First-principles data

Task: estimate the PBEsol result for tetragonal ordered Hf0.5Zr0.25Ti0.25O2 (space group No. 111) (remark: doubtful).
Answer: hole mass (harmonic mean over directions) 2.281 m_e

Task: estimate the PBE result for BaSrHfZrO6 (space group Pmmm) (remark: doubtful).
Answer: hole mass (harmonic mean over directions) 1.253 m_e

Task: estimate the LDA result for monoclinic ordered GeS0.125Se0.375Te0.5 (space group No. 6) ([010] axis strained by +2.4%, remaining dimensions unchanged).
Answer: hole mass (harmonic mean over directions) 0.352 m_e

Q: What does PBE give for rhombohedral RbLaO2 (space group No. 166)?
A: The hole mass (harmonic mean over directions) is 1.164 m_e.

Q: What does LDA give for rhombohedral LiSbO2 (space group No. 166)?
A: The hole mass (harmonic mean over directions) is 1.031 m_e.

Q: What does PW91 give for Li2TaPO6 (space group R3)?
A: The hole mass (harmonic mean over directions) is 2.642 m_e.

Q: What does LDA give for zinc-blende ZnS (space group No. 216)?
A: The hole mass (harmonic mean over directions) is 0.347 m_e.
Experimentally, ZnS (F-43m) has a hole mass of 0.59 m_e (zincblende, 300 K).

Q: What does PW91 give for cubic perovskite CsCdF3 (space group Pm-3m) (-2.4% biaxial strain in the (001) plane, other dimensions held) (remark: doubtful)?
A: The hole mass (harmonic mean over directions) is 0.930 m_e.

Task: estimate the PBEsol result for In2Ga4ScAlSe12 (space group P1).
Answer: hole mass (harmonic mean over directions) 0.786 m_e

Q: What does r2SCAN+D3(BJ)-ATM give for triclinic Li2H6SeSO10 (space group No. 1) (biaxially strained by +0.8% in the (010) plane) (remark: doubtful: this method may have relaxed the cell to another structure than the given one)?
A: The hole mass (harmonic mean over directions) is 4.250 m_e, the energy relative to the unstrained cell is 0.253 meV/atom and the mean in-plane stress, positive in tension is 0.533 GPa.

Q: What does PBEsol give for KScZr2O6 (space group P4/mmm) (remark: doubtful)?
A: The hole mass (harmonic mean over directions) is 1.217 m_e.

Task: estimate the RPBE result for 2H-copper gallium oxide ((0001) in-plane biaxial strain of +3%, no out-of-plane cell relaxation) (remark: doubtful).
Answer: hole mass (harmonic mean over directions) 3.550 m_e

Q: What does PBE give for trigonal PbCdTe2 (space group No. 156)?
A: The hole mass (harmonic mean over directions) is 0.520 m_e.

Task: estimate the LDA+U result for CdNiCl4 (space group C2/m) (remark: doubtful).
Answer: hole mass (harmonic mean over directions) 1.331 m_e

Task: estimate the PBE+D3(BJ) result for rhombohedral CaBi2SnO6 (space group No. 148) (biaxially strained by +0.75% in the (0001) plane) (remark: doubtful).
Answer: hole mass (harmonic mean over directions) 2.518 m_e

Task: estimate the PBEsol result for SrZrO3 (space group Imma) (remark: doubtful).
Answer: hole mass (harmonic mean over directions) 2.198 m_e